Simulation summary

formula & symmetry & case & functional & remark & result \\
\hline
hexagonal LiO & - & S_O defect, sublattice concentration 1/16 & DFT (PBEsol) & doubtful: it includes the strain energy of another functional's geometry & substitutional energy 1.63 eV \\
Ge2BiSb3Te4Se4 & Cm, monoclinic & - & DFT (PBEsol) & - & E_form -0.09 eV atom⁻¹ \\
NaTl & - & (110) film, ≈8 Å thick, Na → Pb substitution at the outermost Na sites & DFT (LDA) & - & WF 4.12 eV \\
Na2PdC2 & P-3m1 & Mg substituting for Na, under -1.2% of biaxial strain in the (0001) plane (on the ordered crystal's own axes), 1 in 12 & DFT (PBEsol) & - & lattice parameter a 4.405 angstrom; c-axis lattice parameter 5.210 angstrom; ⟨d⟩ from the doped site to its 3 NNs 2.360 angstrom; relative change in volume per atom -0.281 % \\